Computed values

HSEsol predicts that Cs2KMoBr3F3 (Fmm2) (remark: doubtful) has an electron effective mass of 1.00 m0.
HSE06 gives monoclinic Hg3ZnSSeTe2 (Cm) an electron effective mass of 0.04 m0.
MGGAC gives BeCdSn2As4 (I-42m) (remark: doubtful) an electron effective mass of 0.17 m0.
WC gives orthorhombic ordered CaSe0.25Te0.75 (Cmmm) (remark: doubtful) an electron effective mass of 0.34 m0.